Computed values

r2SCAN+U+rVV10 predicts that KNiAsCl6 in P312 has an average partial charge on potassium by Bader partitioning of 0.87 e, an average partial charge on nickel by Bader partitioning of 1.19 e, an average partial charge on arsenic by Bader partitioning of 1.37 e and an average partial charge on chlorine by Bader partitioning of -0.57 e.

r2SCAN+rVV10 predicts that FrScPo2 in P6_3/mmc, #194 has an average partial charge on francium by Bader partitioning of 0.72 e, an average partial charge on scandium by Bader partitioning of 1.65 e and an average partial charge on polonium by Bader partitioning of -1.19 e.

r2SCAN+rVV10 predicts that La5Zr2S12 in C2/m, #12 has an average partial charge on lanthanum by Bader partitioning of 1.96 e, an average partial charge on zirconium by Bader partitioning of 2.20 e and an average partial charge on sulfur by Bader partitioning of -1.19 e.

r2SCAN+U predicts that CsFeO2 in Fd-3m has an average partial charge on cesium by Bader partitioning of 0.86 e, an average partial charge on iron by Bader partitioning of 1.77 e and an average partial charge on oxygen by Bader partitioning of -1.31 e.

r2SCAN+U predicts that Al19CrO30 in P1, #1 has an average partial charge on aluminum by Bader partitioning of 2.59 e, an average partial charge on chromium by Bader partitioning of 1.86 e and an average partial charge on oxygen by Bader partitioning of -1.70 e.

r2SCAN+rVV10 predicts that Eu3O(OH)4 in P-3m1, #164 has an average partial charge on europium by Bader partitioning of 1.58 e, an average partial charge on oxygen by Bader partitioning of -1.38 e and an average partial charge on hydrogen by Bader partitioning of 0.54 e.

r2SCAN+rVV10 gives Cs5HgBi2 in C2/c, #15 an average partial charge on cesium by Bader partitioning of 0.65 e, an average partial charge on mercury by Bader partitioning of -0.56 e and an average partial charge on bismuth by Bader partitioning of -1.34 e.

r2SCAN+rVV10 gives K2UBr6 in P-31m, #162 an average partial charge on potassium by Bader partitioning of 0.85 e, an average partial charge on uranium by Bader partitioning of 2.23 e and an average partial charge on bromine by Bader partitioning of -0.65 e.